Simulation summary

We ran ωB97X-D3(BJ) on the TS for the gas-phase reaction of WCl5 with HOSiH2OSiH2OH to give W(OSiH2OSiH2OH)Cl4 and HCl (doublet path; second reactant: a molecular model of a pair of neighbouring silanols; surface modeled: silica) and found that its abs(ν_imag) is 1009 cm-1, its sum of Hirshfeld atomic charges Σq over the fragment from reactant 1 is 0.01 e and its Nα − Nβ on the first reactant fragment is 0.99. We ran ωB97X-D3(BJ) on the saddle point for the gas-phase Rh(CH2CHCH2)3 + AlH(CH3)2 → RhH(CH2CHCH2)2 + Al(CH2CHCH2)(CH3)2 ligand-exchange reaction (step 2 of 2 on the singlet surface) and found that its abs(ν_imag) is 113 cm-1, its Rh–Al distance for the extra bond between the two reactants is 2.59 Å, its Mayer bond order (MBO) of the additional Rh–Al bond linking the reactants is 0.29 and its sum of Hirshfeld atomic charges Σq over the fragment from reactant 1 is 0.15 e.